First-principles data

## cubic FeAl [Pm-3m], (110) surface, 6.2 Å thin film
CHGNet 0.3.0 (machine-learned potential) results
surface energy γ: 1.32 J m⁻²

## orthorhombic CoB₄ [Pnnm], (010) surface, 10.6 Å thin film
DFT-PBE results
remark: doubtful: it includes the strain energy of another functional's geometry
surface energy γ: 3.32 J m⁻²

## MgZrN2 [R-3m], (10-10) surface, 3.7 Å film
PET-OMAD-S (machine-learned potential) results
surface energy γ: 2.20 J m⁻²

## CoCu4 [C2/m], (100) surface, 3.6 Å film
DFT-PBEsol results
surface energy γ: 2.05 J m⁻²